- MgZn4S5 (P3m1): r2SCAN, at 0 K, by one route P_s 62.5 μC/cm2
- ScGaO3 (Pna2_1): r2SCAN+rVV10, at 0 K, by one route P_s 22.1 μC/cm2
- MgZn4Se5 (P3m1): r2SCAN, at 0 K, by one route P_s 56.7 μC/cm2
- Mg4CdSe5 (P3m1): r2SCAN, at 0 K, by one route P_s 49.9 μC/cm2
- CdBeSe2 (Pna2_1): r2SCAN, at 0 K, by one route P_s 58.4 μC/cm2
- La3GaO6 (Cmc2_1): r2SCAN+rVV10, at 0 K, by one route P_s 30.5 μC/cm2
- NaYMgWO6 (P2_1): r2SCAN, at 0 K, by one route P_s 20.4 μC/cm2